First-principles data

## Ta₂NbN₃ in P-62c, No. 190
DFT-PBE results
lowest ω_opt(Γ) (< 0 if imaginary): 147.4 1/cm

## HfZrCO in R3m
MACE-MPA-0 (machine-learned potential) results
lowest ω_opt(Γ) (< 0 if imaginary): 113.3 1/cm

## TaVN₂ in Imm2, No. 44
MACE-MPA-0 (machine-learned potential) results
lowest ω_opt(Γ) (< 0 if imaginary): 174.7 1/cm

## NbWC in P3m1, No. 156
MACE-MPA-0 (machine-learned potential) results
lowest ω_opt(Γ) (< 0 if imaginary): 101.0 1/cm